{"formula": "pristine GaP(110)", "case": "reaction Ga(C2H5)3(g) → Ga(C2H5)2* + C2H5* (dissociative adsorption; Ga(C2H5)2 goes to the P atom and C2H5 to the Ga atom) at two bonded surface atoms (bare Ga and bare P), periodic cell with a 1.25 nm² cross section", "xc": "r²SCAN+rVV10", "equilibrium length of the product's newly created Ga-P bond [angstrom]": 2.35, "equilibrium length of the product's newly created C-Ga bond [angstrom]": 1.99}
{"formula": "InSb (F-43m) with Mg on 6.25% of the In sites (9.0×10²⁰ cm⁻³)", "case": "periodic array of neutral dopants, at the undoped r2SCAN+rVV10 lattice, no spin-orbit coupling", "xc": "LAK on r²SCAN geometries", "remark": "the same calculation in HSE06 missed its lab check", "increase in the optical gap ΔEg,opt (undoped host, rigid bands, equal hole density) [eV]": 0.600, "Drude effective mass for an equal density of holes in the rigid bands of the undoped host [m_e]": 0.405, "unscreened plasmon energy of the undoped host at matched hole density in the rigid-band approximation (RBA) [eV]": 1.75}
{"formula": "the reaction CH3N* → CH3* + N* on Ni/Si-terminated NiSi(010) (axes b < a < c)", "xc": "r²SCAN+rVV10//rev-vdW-DF2", "remark": "the same calculation in rev-vdW-DF2 missed its lab check", "ETS − EIS, with the adsorbed reactant as initial state [eV]": 1.80}
{"formula": "clean Ge(100)-p(2×2) with buckled dimers", "case": "surface Ge atom (bonded to 3 Ge, and to N of the adsorbate; 0.5 Å below the adsorbate-free surface's top heavy atom; one of 2 alike) beside the adsorbed product of the step Hf(NMe2)3* → Hf(NMe2)2* + NMe2* (earlier: Hf(NMe2)4 dissociates at its bond to NMe2), adsorbed at a surface density of 0.78 × 10¹⁴ per cm²", "xc": "PBEsol ΔSCF on r²SCAN+rVV10 geometries", "remark": "its lab check passed, but had no case like this; a 3p hole stands in for the 3d one; the product may have lower forms", "Ge 3d5/2 binding energy (referenced to the vacuum level of the adsorbate-free surface, calibrated to one measured line) [eV]": 34.00, "Ge 3d5/2 relative binding energy (substrate line set to zero) [eV]": 0.18}
{"formula": "wurtzite AlN", "sg": "P63mc", "case": "Mo on Al's site, charge 0, spin 1/2, about Cs symmetry, nucleus: Al with 4 N at 1.88 to 1.89 Å, 3.13 Å from the atom with the most spin, mean of 2 alike", "xc": "r²SCAN on HSE06 geometries", "remark": "the ground state is unsure", "²⁷Al nuclear quadrupole coupling constant (NQCC) [MHz]": -2.09, "local spin population from Voronoi analysis [electrons]": 0.002}
{"formula": "gallium arsenide", "case": "Si_As–Zn_Ga, charge -1, spin 1/2, about C3v symmetry, nucleus: As with 1 Zn at 2.43 Å and 3 Ga at 2.43 to 2.44 Å, 4.02 Å from the atom with the most spin, mean of 3 alike", "xc": "DD-PBE0 on HSE06 geometries", "CQ(⁷⁵As) [MHz]": -51.9, "local spin population from Voronoi analysis [electrons]": 0.035}
{"formula": "amorphous indium-gallium oxide (3:1 In:Ga)", "case": "O atom (neighbours Ga at 1.88 Å (which has 4 O), In at 2.17 Å (5 O), In at 2.19 Å (6 O), In at 2.29 Å (6 O)), defect-free quenched configuration #5, spectral broadening 1 eV, measured ZnO peak used as the energy calibration standard", "xc": "r²SCAN with half a core hole", "remark": "not checked against measurements; a learned potential made the glass", "oxygen K-edge photoabsorption cross section at peak 1 of 2 [Mb]": 1.15, "oxygen K-edge photoabsorption cross section at peak 2 of 2 [Mb]": 1.14}
{"formula": "Hf0.5Zr0.5O2 (polar orthorhombic Pca2₁) doped with Ca on 6.25% of the cation sublattice and charge-balanced by vacancies on 3.12% of O sites", "case": "(111)-oriented film at 0% epitaxial strain, biaxial, one Hf15Zr15Ca2O62 special quasirandom structure, uniform switching in which polar layers become spacers and vice versa", "xc": "LDA", "remark": "not checked against measurements", "ferroelectric switching energy barrier [meV per formula unit]": 52.9, "energy offset of the reversed-polarization state from the starting state, without dopant migration [meV per formula unit]": 47.4, "spontaneous polarization Ps (half the switched charge along c) [μC/cm²]": 47.1}
{"formula": "hexagonal hafnium diboride", "sg": "P6/mmm", "case": "Rh_Hf", "xc": "RPBE on r²SCAN geometries", "remark": "not checked against measurements; may not be converged with the cell's size", "defect formation energy of dissolved Rh, chemical potentials fixed by bulk Rh and bulk Hf [eV]": 4.47}
{"formula": "calcium-doped tetragonal HfO2 (P42/nmc), 3.12% of cation sites, with O vacancies on 1.56% (compensating) plus 3.12% (uncompensated) of O sites", "case": "stress-free, Hf31CaO61 SQS supercell, one configuration", "xc": "r²SCAN+rVV10", "remark": "not checked against measurements; the tetragonal cell is distorted, and is tetragonal only on average", "calculated band gap (counting any defect levels) [eV]": 1.26}
{"formula": "alpha-alumina", "case": "Hf_Al–O_i, charge +2, spin 1/2, about C1 symmetry, nucleus: O with 1 O at 1.35 Å, 1 Al at 1.78 Å and 1 Hf at 2.45 Å, part of the defect and with the most spin", "xc": "HSE06", "remark": "the sign means little, as η is near 1", "¹⁷O quadrupolar coupling constant CQ [MHz]": -14.0, "ηQ": 0.96}
{"formula": "amorphous Si3N4 with 4.3 NH2 and 4.3 NH per nm²", "case": "C atom (in a molecule with no bond to the surface; bonded to H, O and 2 C) of intact adsorbed iPrOH, coverage 0.86 per nm²", "xc": "r²SCAN ΔSCF on r²SCAN+rVV10 geometries", "remark": "not checked against measurements; one small patch, and a learned potential made the glass; the surface is metastable, as it has a lower form", "ΔBE(C 1s) vs. gas-phase iPrOH C bonded to H, O and 2 C [eV]": -1.47, "initial-state part of the C 1s shift (relative to C bonded to H, O and 2 C in gaseous iPrOH) [eV]": -0.33, "final-state (screening) part of the C 1s shift (relative to C bonded to H, O and 2 C in gaseous iPrOH) [eV]": -1.14}
{"formula": "HfSiO4", "sg": "I41/amd", "case": "Cu on Hf's site, net spin 2 μB at charge -1 and 1 μB at charge -2", "xc": "r2SCAN", "remark": "such barriers missed their lab check, and real ones can be far lower", "Marcus barrier for hole capture in charge state -2 [eV]": 0.05}
{"formula": "a shorted capacitor of polar (Pca21) Hf0.5Zr0.5O2 (001) between Si-ended CoSi2(001) electrodes", "case": "8 cation planes thick, ordered alloy, fluorite-type CoSi2 strained to fit the film, abrupt single-domain model, polarization counted from cubic fluorite, with 1/2 N added for each outermost cation at its top interface, polarized away from the top interface", "xc": "TASK on r²SCAN+rVV10 geometries", "remark": "not checked against measurements; the electrode is strained by up to 5.1%", "change in electron barrier height at the top interface relative to the stoichiometric interface [eV]": -0.44}
{"formula": "surface reaction SiH3N(CH3)2_ad → SiH2N(CH3)2_ad + H_ad on Si-terminated CoSi2(111) in the presence of 9.0 coadsorbed Cl per nm²", "case": "simulation cell of 1.12 nm² in the surface plane", "xc": "optB88-vdW//rev-vdW-DF2", "remark": "the same calculation in rev-vdW-DF2 missed its lab check on clean surfaces' barriers; the surface itself rearranges; the layer rearranges into a higher form than its reference, and a lower one may exist; may include a further rebuilding of the surface; the clean surface was searched harder than the layer; it binds differently on the clean surface; the clean surface's value is doubtful", "change in transition-state energy from the clean surface, with both energies relative to the gas [eV]": 1.07}
{"formula": "vacant Ga site near the interface of pseudomorphic Al0.25Ga0.75N on GaN(0001)", "case": "1.6 Å into the GaN from interface 2, the N face, (000-1), of GaN against Al0.25Ga0.75N, at a site bonded to 4 N, Fermi level at the VBM of GaN, against α-Ga", "xc": "r2SCAN", "remark": "one site in one model; a broken-symmetry spin state; not checked against measurements", "ΔHf (q = +1) [eV]": 7.44}